{"compound": "chlorinated α-Al2O3(0001), with 5.1 terminal Cl and 5.1 bridging OH per nm²", "system": "reaction O-H* + ZnEt2 → O-ZnEt* + C2H6 (first ligand exchange), 1.37 nm² cell", "method": "r2SCAN+rVV10", "remark": "this method missed its lab check on barriers; a lower path may exist", "surface reaction barrier from the adsorbed reactant, E_act [eV]": 0.65, "energy of the transition state above the separated reactants [eV]": 0.26, "Ea,rev (from an intermediate) [eV]": 2.39, "overall activation energy, largest rise from any state to a later one, with desorption included [eV]": 0.68}
{"compound": "(110)-oriented germanium in which every top surface atom carries one H atom", "system": "etch step (*Ge)(*GeH)2GeH + I(g) → (*Ge)(*GeH)2Ge• + HI(g) (I• taking H), supercell cross-section 1.36 nm²", "method": "HSE06-D3(BJ)//r2SCAN+rVV10 with a CCSD(T) cluster correction", "remark": "this method missed its lab check on barriers; a barrierless path may exist; a lower path may exist; no saddle was found; semilocal DFT tends to lower or remove radicals' barriers", "E(TS) − E(adsorbed reactants) [eV]": 0.31}
{"compound": "AlN(101̄0) (clean surface)", "system": "etch step *NH2 + *NH → *N + NH3(g) (NH3 forming from NH2 and a neighbouring NH; once the site has reacted with 3 HBr), supercell cross-section 0.93 nm²", "method": "RPBE//r2SCAN+rVV10", "remark": "not checked against measurements; the initial surface may have a lower form", "reaction barrier height [eV]": 2.92, "Ea,rev (from adsorbed products) [eV]": 0.32}
{"compound": "In₀.₅Ga₀.₅As(110) (clean surface)", "system": "etch step *Ga + *AsH2 + HBr(g) → *Ga-Br + AsH3(g) (HBr turning AsH2 into AsH3, with its Br going to Ga; once the site has reacted with 2 HBr), supercell cross-section 1.46 nm²", "method": "r2SCAN+rVV10", "remark": "not checked against measurements; a lower path may exist; the alloy is an ordered stand-in", "ΔE‡ relative to the initial state of the path [eV]": 0.74, "ΔETS vs. isolated reactants [eV]": -0.04, "Ea,rev (from adsorbed products) [eV]": 0.05}
{"compound": "H:Si(111) surface", "system": "reaction GeH3SiH3(g) + H* → GeH3* + SiH4(g) (exchange with a surface group; the molecule's Ge atom gives one of its own H atoms to the leaving group, and takes the surface's) at a surface Si atom, slab area 1.15 nm² per cell", "method": "HSE06-D3(BJ)//r2SCAN+rVV10 with a CCSD(T) cluster correction", "remark": "not checked against measurements", "E(TS) − E(adsorbed reactants) [eV]": 1.59, "ΔETS (vs. separated reactants) [eV]": 1.28, "activation barrier for the reverse reaction, starting from the adsorbed products [eV]": 1.91, "overall activation energy (maximum energy increase from any state to any later state, including desorption) [eV]": 1.59}
{"compound": "β-Si₃N₄(0001) terminated with 6.0 NH₂ and 6.0 NH groups per nm²", "system": "reaction N-H* + Al(OiPr)3 → N-Al(OiPr)2* + iPrOH (first ligand exchange), slab area 1.50 nm² per cell", "method": "rev-vdW-DF2//r2SCAN+rVV10", "remark": "r2SCAN+rVV10 missed its lab check on barriers", "E(TS) − E(adsorbed reactants) [eV]": 1.10, "ΔETS (vs. separated reactants) [eV]": -1.04, "activation barrier for the reverse reaction, starting from the adsorbed products [eV]": 0.37}
{"compound": "otherwise H-terminated 3C-SiC(001)-(2×1) surface", "system": "reaction C2H5* → H* + C2H4(g) (β-hydride elimination; the group's β H atom goes to the Si atom that bore the alkyl) at the two atoms of one dimer (Si-C2H5 and Si-H), periodic surface cell, 1.52 nm²", "method": "RPBE//r2SCAN+rVV10", "remark": "not checked against measurements; a lower path may exist; other bonds change too", "forward activation energy [eV]": 3.64, "Ea,rev (from adsorbed products) [eV]": 1.20}
{"compound": "clean bixbyite In₂O₃(111) surface", "system": "etch step SOCl2(g) → Cl (on 2 In) + SOCl (on 1 In and 1 O), with the surface's In-O parted (SOCl2 breaking its S-Cl bond), supercell cross-section 1.78 nm²", "method": "RPBE//r2SCAN+rVV10", "remark": "not checked against measurements", "E(TS) − E(adsorbed reactants) [eV]": 0.18, "ΔETS vs. isolated reactants [eV]": 0.18, "activation energy of the reverse reaction [eV]": 1.60}
{"compound": "a-Si:H with 10 at.% H (H₁₂Si₁₀₈ model)", "system": "reaction Si-H + NH3 → Si-NH2 + H2 of one molecule with one Si-H bond, one selected 1.5 Å bond with a low TS, the attacked Si bonded to H at 1.50 Å and to Si at 2.35, 2.36 and 2.38 Å, the leaving H bonded to 1 Si", "method": "PBE0-D3(BJ) on r2SCAN+rVV10 geometries", "remark": "barely checked against measurements; a learned potential made the glass; other bonds change too; probably about 0.2 eV too low, to judge by coupled cluster on molecules; the highest of 2 saddles; includes the molecule's move from another atom, where it may react more easily", "energy barrier relative to the most stable pre-reaction complex at the bond [eV]": 2.11}
{"compound": "clean (110) surface of GaP", "system": "reaction Mg(C5H5)2(g) → MgC5H5* + C5H5* (dissociative adsorption; MgC5H5 goes to the Ga atom and C5H5 to the P atom) at two top atoms that face each other across a trough (bare Ga and bare P), periodic surface cell, 1.25 nm²", "method": "RPBE//r2SCAN+rVV10", "remark": "r2SCAN+rVV10 missed its lab check on barriers; the saddle covers only part of the step", "kinetic barrier, largest minimum-to-TS energy rise [eV]": 1.37, "energy of the transition state above the separated reactants [eV]": 1.64, "reverse barrier (from the adsorbed state) [eV]": 0.18, "energetic span of the reaction path (largest rise from any state to a later one) [eV]": 1.64}
{"compound": "α-quartz SiO₂(101̄0) with 7.6 vicinal silanols per nm²", "system": "etch step (*O)Si(OH)3 + H2O(g) → *OH + Si(OH)4(g) (H2O breaking the last Si-O back bond, with a neighbouring group of the surface as the proton's relay; once the site has reacted with 2 H2O), supercell cross-section 1.31 nm²", "method": "r2SCAN+rVV10", "remark": "this method missed its lab check on barriers", "E(TS) − E(adsorbed reactants) [eV]": 1.92, "ΔETS vs. isolated reactants [eV]": 1.10, "Ea,rev (from adsorbed products) [eV]": 1.42}
{"compound": "clean GaAs(001)-c(4×4)β", "system": "reaction Sb(CH3)3(g) → Sb(CH3)2* + CH3* (dissociative adsorption) at the two atoms of one dimer (bare As and bare As), the dimer is the middle one of its block, 1.28 nm² cell", "method": "RPBE//r2SCAN+rVV10", "remark": "r2SCAN+rVV10 missed its lab check on barriers; one fragment hasn't reached its own site", "surface reaction barrier from the adsorbed reactant, E_act [eV]": 2.40, "energy of the transition state above the separated reactants [eV]": 2.57, "energetic span of the reaction path (largest rise from any state to a later one) [eV]": 2.57}
{"compound": "α-AlF3(01-12) at its fivefold site", "system": "ligand transfer F* + Ga(NMe2)3 → NMe2* + GaF(NMe2)2, which hands NMe2 to a top Al atom (originally bonded to 5 F), 1.92 nm² cell", "method": "rev-vdW-DF2//r2SCAN+rVV10", "remark": "r2SCAN+rVV10 missed its lab check on barriers; a higher saddle may lie on the way; a lower path may exist; the saddle may be that of another motion", "forward activation barrier starting from the adsorbed reactant [eV]": 1.62, "ΔETS (relative to the separated reactants) [eV]": -1.24, "reverse activation barrier relative to the adsorbed products [eV]": 0.70}
{"compound": "HfSiO₄ (amorphous)", "system": "reaction Hf-O + CH3OH → Hf-OCH3 + H-O of one molecule with one Hf-O bond, one typical reaction site, bond length 2.19 Å, first shell of the attacked Hf: 7 O, of the leaving O: 1 Si and 2 Hf at 87° and 136° to the bond", "method": "r2SCAN+rVV10", "remark": "barely checked against measurements; a learned potential made the glass; other bonds change too; probably about 0.2 eV too low, to judge by coupled cluster on molecules; the search is unsure in glasses with a metal; includes the molecule's move from another atom, where it may react more easily; the attacked bond doesn't fully break", "energy barrier relative to the most stable pre-reaction complex at the bond [eV]": 2.95}
{"compound": "uncovered Au(111) surface", "system": "etch step CH3F(g) → CH3 (on 1 Au) + F (on 2 Au) (CH3F breaking its C-F bond), 1.16 nm^2 surface supercell", "method": "r2SCAN+rVV10", "remark": "not checked against measurements; a structure isn't fully relaxed", "forward activation barrier starting from the adsorbed reactant [eV]": 2.09, "ΔETS (relative to the separated reactants) [eV]": 1.84, "Ea,rev [eV]": 1.36, "effective barrier, defined as the largest rise from any state to a later state [eV]": 2.09}
{"compound": "InN(0001) surface with spectator H adatoms away from the reaction site", "system": "reaction OH* + H* → O* + H2(g) (elimination from an adsorbed fragment; the group's H leaves with the other site's H) at two neighbouring top atoms (In-OH and In-H), 0.75 ML H coverage, 1.30 nm² surface cell", "method": "rev-vdW-DF2//r2SCAN+rVV10", "remark": "not checked against measurements; the surface rearranged as it relaxed", "forward activation energy [eV]": 1.24, "Ea,rev (from adsorbed products) [eV]": 0.43}